{"compound": "pristine (111) facet of Cu", "system": "ordered monolayer of the alcohol C12H26O (R-OH → RO* + ½ H2, R = dodecyl), 1-molecule cell, 4.55 molecules/nm²", "method": "BEEF-vdW on rev-vdW-DF2 geometries", "remark": "not checked against measurements", "ΔE_rxn per molecule (vs uncoated surface + gas, negative if favourable) [eV]": -0.71, "work function Φ of the uncoated substrate [eV]": 4.98}